First-principles data

r²SCAN run on face-centered cubic random alloy of composition Cu0.917Au0.083 finished: mean Bader charge on copper atoms = 0.05 e, mean Bader charge on gold atoms = -0.54 e